Calculated properties

Calculations on Nb₂VRh₅ intermetallic in Pbam, No. 55 with r2SCAN meta-GGA yield a formation energy per atom of -0.51 eV per atom.
With r2SCAN meta-GGA, we obtain for PrMnB₄ (praseodymium manganese boride) in Pbam, No. 55 a formation energy per atom of -0.47 eV per atom.
Calculations on K₃Y(BO₃)₂ in P3̄m1, No. 164 with r2SCAN meta-GGA yield a formation energy per atom of -2.69 eV per atom.
Calculations on Hf₃TaRu₄ intermetallic in P4/mmm, No. 123 with r2SCAN meta-GGA yield a formation energy per atom of -0.73 eV per atom.